Calculated properties

compound & space group & method & remark & result & measured \\
\hline
kyawthuite (BiSbO$_{4}$) & - & BLYP & - & highest zone-centre mode frequency (LO/TO splitting included) 678 cm^-1 & - \\
wurtzite CdSe & P63mc & r2SCAN+D4 & - & highest zone-centre mode frequency (LO/TO splitting included) 206 cm^-1 & zone-centre LO phonon = 207.1 cm⁻¹ (wurtzite, single crystal, 300 K, 785 nm excitation, Raman scattering) \\
hcp Zn & P6$_{3}$/mmc & r2SCAN+rVV10 & the same as without the splitting, since it has no polar mode & highest zone-centre mode frequency (LO/TO splitting included) 163 cm^-1 & - \\
V$_{2}$GeC & P6$_{3}$/mmc & r2SCAN+rVV10 & the same as without the splitting, since it is a metal in r²SCAN+rVV10 & highest zone-centre mode frequency (LO/TO splitting included) 671 cm^-1 & - \\
CsCl-type TlCl & - & revPBE & - & highest zone-centre mode frequency (LO/TO splitting included) 137 cm^-1; zone-center LO phonon frequency 137 cm^-1 & zone-centre LO phonon = 158 cm⁻¹ (infrared reflectivity oscillator fit) \\
FeCuS$_{2}$ & I$\bar{4}$2d & optB88-vdW & the same as without the splitting, since it is a metal in optB88-vdW & highest zone-centre mode frequency (LO/TO splitting included) 362 cm^-1 & - \\
AlTa$_{4}$C$_{3}$ MAX phase & - & r2SCAN0 & the same as without the splitting, since it is a metal in r²SCAN0 & highest zone-centre mode frequency (LO/TO splitting included) 732 cm^-1 & - \\